1. the reaction AlH3(N(CH3)3)* → AlH2(N(CH3)3)* + H* on Al/Rh-terminated RhAl(110) precovered with 15.8 Rh per nm², 1.01 nm² cell: optB88-vdW//rev-vdW-DF2 (remark: the same calculation in rev-vdW-DF2 missed its lab check on clean surfaces' barriers) energy of the activated complex relative to the reactant in the gas phase -3.51 eV
2. GaAs(110) terminated by one OH per top Ga and one H per top As, etch step *Ga + *AsH + HF(g) + H2O(g) → *Ga-F + *AsH-H + H2O(g) (HF splitting its H-F bond over Ga and AsH, with H2O as the proton's relay), 1.35 nm² cell: RPBE//r2SCAN+rVV10 (remark: not checked against measurements; the surface is metastable, as it has a lower form) ΔE$_{co}$-ads of the two molecules prior to reaction (negative means binding) -0.67 eV, E$_{rxn}$, isolated reactants to isolated products 0.24 eV
3. aqueous hydrolysis of the Si-O bond of the silicon cluster model SiH$_2$(SiH$_3$)-OH, 3 further explicit waters, in pure water, associative path: ωB97M-V/C-PCM//B3LYP-D4 (remark: this method missed its lab check) ΔG‡ at 25 °C (maximum rise in G from the reactants or any prior minimum) 103.7 kJ/mol, log10 of the reaction rate per bond in 1/s from the Eyring equation for pure water at 25 °C -5.4
4. Sc$_2$O$_3$ glass, one Ne atom, at one cell's bottleneck, in a ring of 4 Sc and 4 O atoms, centred 1.54 Å from the nearest atom of the undisturbed glass, closest contact Ne to Sc 2.23 Å: r2SCAN+rVV10 (remark: not checked against measurements; a learned potential made the glass; bonds of the glass change) energy barrier for permeation from the gas phase to the highest saddle point on the most favourable path through the glass 2.42 eV, diffusion barrier (highest point on the lowest-barrier path through the glass, relative to the lowest-energy site) 2.08 eV, ΔZPE (permeation barrier) 0.04 eV
5. zircon (ZrSiO$_4$), N at an interstitial site: HSE (remark: the guest may have taken a host atom's site; this charge state isn't settled) N–Si nearest-neighbour bond length for charge -3 1.65 Å
6. reaction Mo((CH$_3$)$_3$CN)2(N(CH$_3$)$_2$)2* → Mo((CH$_3$)$_3$CN)2(CH$_3$NCH$_2$)(N(CH$_3$)$_2$)* + H* on Mo(110) precovered with 5.7 CH$_3$ per nm², 1.75 nm² cell: harmonic transition-state theory on optB88-vdW//rev-vdW-DF2 (remark: the same calculation in rev-vdW-DF2 missed its lab check on clean surfaces' barriers; getting through the layer probably has a higher barrier; may be too fast, as any rise to the separated fragments isn't counted) log10 k$_f$(200 °C) in s⁻¹ -4.1, log10 k$_f$(300 °C) in s⁻¹ -2.4, log10 k$_f$(400 °C) in s⁻¹ -1.2, decadic logarithm of the reactive sticking coefficient at 300 °C in the absence of blocking by the layer -12.0
7. amorphous HfO2 with 6.7 OH per nm², Ta atom (bonded to 5 F, and to 2 O of the surface) of intact adsorbed TaF5, coverage 0.84 per nm²: r2SCAN+rVV10 (remark: one small patch, and a learned potential made the glass) minimum bond distance r$_{min}$(Ta–F) 1.86 Å, longest Ta-F bond distance 2.11 Å, d(Ta–O_surf) 2.10 Å, z coordinate relative to the highest non-hydrogen atom of the slab without adsorbate -0.4 Å
8. HF-mediated Sn–O bond scission in the SnO$_2$ model cluster Sn(OH)$_3$-OSn(OH)$_3$ in water, 6 further explicit waters, etchant at 1 mol/L, a path on which the metal first binds the new group: ωB97M-V/C-PCM//B3LYP-D4 (remark: this method missed its lab check; the vibrations don't confirm a saddle; the metal has fewer neighbors than in many solids, so may react far more easily than its film; the metal may hold too few waters; ωB97M-V's barriers on metals are below measured ones; forms with a further bridge, which can be much lower, were left out) ΔG‡ at 25 °C (maximum rise in G from the reactants or any prior minimum) 59.6 kJ/mol, lg(k/s⁻¹) per bond from Eyring theory at 25 °C and c(etchant) = 1 mol/L 2.4
9. amorphous In-Ga-Zn oxide (In:Ga:Zn = 1:3:6), O atom (bonded to 1 In and 3 Zn; 3.35 Å from the defect) at an O vacancy holding two H (charge 0; as two H on metals; the missing O was bonded to 1 Ga and 3 Zn; nearest metals Ga at 1.6 Å, Zn at 2.1 Å, Zn at 2.2 Å, Zn at 2.7 Å and Zn at 3.4 Å): HSE06 on r2SCAN geometries (remark: such values missed their lab check; a learned potential made the glass) ¹⁷O QCC (C_Q) -1.18 MHz
10. aniline adsorbed on GaN(10-10), with one OH on each top Ga and one H on each top N, coverage 1.01 per nm², intact: ωB97M-V//r2SCAN+rVV10 (remark: not checked against measurements) E$_{ads}$ (negative for stable adsorption) -0.74 eV
11. amorphous Ga-Zn oxide (Ga:Zn = 1:2), O atom (of a hydroxyl; neighbours Ga at 1.91 Å (which has 4 O), Zn at 2.02 Å (4 O); H at 0.984 Å; 0.98 Å from the defect) at interstitial H (charge +1; as a hydroxyl; nearest metals Ga at 2.5 Å, Zn at 2.5 Å, Zn at 2.8 Å, Ga at 3.0 Å and Zn at 3.3 Å), 1 eV broadening, energy scale calibrated to ZnO's measured peak: LAK with a full core hole on r2SCAN geometries (remark: such values missed their lab check; a learned potential made the glass; includes a lasting rearrangement of the glass) E$_{onset}$ (O K-edge, σ = 0.25 Mb) 533.82 eV, O K-edge XAS intensity-weighted average energy (IWAE, 528–548 eV) 539.34 eV, oxygen K-edge absorption peak energy (1st of 3 peaks) 536.0 eV, O K-edge absorption peak energy (2nd of 3 peaks) 538.7 eV, O K-edge XANES peak position (peak 3 of 3) 546.2 eV
12. gaseous BCl2(NC4H8), name: dichloro(pyrrolidino)borane: r2SCAN-D4//ωB97X-D3(BJ) (remark: this method's mean absolute error is over its lab check's limit) vertical IP 8.92 eV